Simulation summary

formula	symmetry	method	G [GPa]	Young's modulus [GPa]	observed
Be7B	Fm-3m	GGA-PBEsol	55	145	-
TiRu<sub>2</sub>Be	Fm-3m	r2SCAN meta-GGA	73	196	-
Ru<sub>3</sub>AlB<sub>2</sub>	Pmm2	r2SCAN meta-GGA	154	389	-
BePtS2	P42/mmc	r2SCAN meta-GGA	43	114	-
BaTa<sub>2</sub>Si<sub>4</sub>O<sub>14</sub>	Cmm2	r2SCAN meta-GGA	64	164	-
Li15Al2N2	P3m1	GGA-PBEsol	11	29	-
Pt<sub>5</sub>AlI<sub>2</sub>	I4/mmm	r²SCAN+D4	27	70	-
VO	Pm-3m	r2SCAN meta-GGA	158	390	-
Mg3Ta4ReAu4	P4/mmm	r2SCAN meta-GGA	54	143	-
ordered K<sub>0.5</sub>Na<sub>0.5</sub>SbSe<sub>2</sub>	P-1	r²SCAN+rVV10	9	24	-
MnCoB<sub>2</sub>	Pmc2<sub>1</sub>	r2SCAN meta-GGA	154.9	387	-
MgTi<sub>2</sub>Ta<sub>2</sub>N<sub>5</sub>	R-3m	r2SCAN meta-GGA	181	447	-
Ta<sub>4</sub>V<sub>2</sub>C	Fd-3m	r2SCAN meta-GGA	105	273	-
SrLa<sub>7</sub>Ni<sub>4</sub>Se<sub>8</sub>S<sub>8</sub>	Cm	r2SCAN meta-GGA	32	83	-
RbCuSe<sub>4</sub>	P2<sub>1</sub>2<sub>1</sub>2<sub>1</sub>	r²SCAN+rVV10	14	34	-
InTiS<sub>2</sub>	P6<sub>3</sub>/mmc	r2SCAN meta-GGA	24	62	-
ZnGe2F6	P-3	r2SCAN meta-GGA	8	18	-
CdGeAs<sub>2</sub>	Pna2<sub>1</sub>	r²SCAN+rVV10	31	79	CdGeAs2 (I-42d): shear modulus = 28 GPa, Young's modulus = 74 GPa
Ba2HfNbO6	Fm-3m	r²SCAN+rVV10	100	255	-
Te3S	P3121	r²SCAN+rVV10	13	33	-
ordered WBSe<sub>2.75</sub>S<sub>0.25</sub>	P-3m1	r²SCAN+rVV10	39	93	-
Mg<sub>6</sub>VO<sub>7</sub>	R-3	r²SCAN+U	130	311	-
Mn<sub>2</sub>Ru(CN)<sub>6</sub>	P-31m	r2SCAN meta-GGA	29	77	-
MgGaTiN<sub>3</sub>	Cc	r2SCAN meta-GGA	71	186	-